interstitial C at the CoAl(110)/Si-terminated 3C-SiC(111) interface, area per solute 0.90 nm², supercell with 8:11 surface cells, rotation angle 12.4°, in-plane strains in SiC of 3.1% and -3.3% / RPBE (remark: not checked against measurements; an idealized interface, with no sites tried inside the SiC; the host has moments that may be an artifact; the interface was relaxed in a higher electronic state) / E_seg at the most stable site, relative to a bulk CoAl interstitial site (negative = bound) -2.14 eV